Calculated properties

Fe2CuAl3 [P4/mmm], +1.5% uniaxial strain along [110] by DFT-r2SCAN (remark: doubtful: the cells may be in different spin or electronic states, so their differences needn't come from the stated change) → lowest optical phonon frequency at Γ (imaginary shown as negative) 129.2 1/cm
Li2SrCaSb2 [P-3m1] by DFT-PBEsol → lowest optical phonon frequency at Γ (imaginary shown as negative) 82.36 1/cm
Sr2HfPtO6 [C2/m] by SevenNet-l3i5 (machine-learned potential) → lowest optical phonon frequency at Γ (imaginary shown as negative) 48.49 1/cm
Ti4GaSn [P-6m2], -4.5% isotropic strain within the (11-20) plane by HSE12s → lowest optical phonon frequency at Γ (imaginary shown as negative) 110.4 1/cm
Zr2TiAu [P4/mmm], -1.6% isotropic strain within the (100) plane by PET-OMat-S (machine-learned potential) → lowest optical phonon frequency at Γ (imaginary shown as negative) 88.48 1/cm
FeAgO4 [I-4], lattice fixed to that of RuAgO4 by DFT-r2SCAN (remark: doubtful: it relaxed to a cell whose proportions differ from the given one's by over 8%) → lowest optical phonon frequency at Γ (imaginary shown as negative) 81.44 1/cm
Hf5Cd [P4/mmm], uniaxially strained by -1% along [100] by SevenNet-l3i5 (machine-learned potential) → lowest optical phonon frequency at Γ (imaginary shown as negative) 38.73 1/cm
YBaCuFeO5 [P4mm], uniaxially strained by +1% along [001] by DFT-r2SCAN (remark: not the ground state) → lowest optical phonon frequency at Γ (imaginary shown as negative) 88.96 1/cm
Ga7P2N2Sb3 [R3m] by DFT-r2SCAN → lowest optical phonon frequency at Γ (imaginary shown as negative) 28.37 1/cm
Zr4PdAu [P4/mmm] by BEEF-vdW → lowest optical phonon frequency at Γ (imaginary shown as negative) 62.93 1/cm
InMgF3 [Pm-3m] by DFT-PBEsol → lowest optical phonon frequency at Γ (imaginary shown as negative) 57.62 1/cm, average electronic part of the relative permittivity 3.754, static refractive index n(0) averaged over directions 1.938, Δn (ne − no) 0.000
CaMgAsCl [R-3m] by PBEsol+D3(BJ) (remark: doubtful: it relaxed to a cell whose proportions differ from the given one's by over 8%) → lowest optical phonon frequency at Γ (imaginary shown as negative) 83.68 1/cm
WMoS3Te [P3m1], lattice fixed to that of WVS3Te by HSE06+D3(BJ) → lowest optical phonon frequency at Γ (imaginary shown as negative) 44.86 1/cm
ZrPd5 [Cmmm] by PET-OMat-S (machine-learned potential) → lowest optical phonon frequency at Γ (imaginary shown as negative) 109.9 1/cm
ScNi5 [Cmmm] by MACE-MPA-0 (machine-learned potential) → lowest optical phonon frequency at Γ (imaginary shown as negative) 129.4 1/cm
TiRh2Al [I4/mmm] by DFT-PBEsol → lowest optical phonon frequency at Γ (imaginary shown as negative) 146.8 1/cm, e-ph resistivity at 300 K (I ∥ ab) 86.65 μΩ·cm, ρc (phonon-limited, 300 K) 11.99 μΩ·cm, electron-phonon mass enhancement parameter λ 0.409, electron MFP at 300 K 9.355 nm
GaAl4N5 [Immm], 6 GPa by DFT-PBEsol → lowest optical phonon frequency at Γ (imaginary shown as negative) 176.4 1/cm, average lattice thermal conductivity at 300 K 34.85 W m-1 K-1, mean phonon thermal conductivity κph at 300 K, excluding phonon-isotope scattering 35.08 W m-1 K-1
Al2CO [R-3m], +0.75% isotropic strain within the (10-10) plane by DFT-PBEsol → lowest optical phonon frequency at Γ (imaginary shown as negative) 145.3 1/cm, average lattice thermal conductivity at 300 K 13.06 W m-1 K-1, phonon thermal conductivity perpendicular to the c-axis at 300 K 13.80 W m-1 K-1, c-axis κ_lat at 300 K 11.58 W m-1 K-1, mean phonon thermal conductivity κph at 300 K, excluding phonon-isotope scattering 13.07 W m-1 K-1
TaVN2 [Pmn21] by DFT-PBEsol → lowest optical phonon frequency at Γ (imaginary shown as negative) 92.74 1/cm
Ta2CoAl3 [R-3m], under uniaxial strain of +1% in the [11-20] direction, other dimensions fixed by DFT-PBEsol → lowest optical phonon frequency at Γ (imaginary shown as negative) 101.4 1/cm
MgCdO2 [I-42d] by SevenNet-0 (machine-learned potential) → lowest optical phonon frequency at Γ (imaginary shown as negative) 100.4 1/cm
ZnCdAl2I8 [P1] by r2SCAN+D3(BJ) → lowest optical phonon frequency at Γ (imaginary shown as negative) 26.59 1/cm
TeSe3O [P1], +1% isotropic strain within the (010) plane by DFT-PBEsol → lowest optical phonon frequency at Γ (imaginary shown as negative) 35.70 1/cm
PbMg2ZnSe4 [Pm], lattice fixed to that of PbCd2ZnSe4 by DFT-HSE06 → lowest optical phonon frequency at Γ (imaginary shown as negative) 32.10 1/cm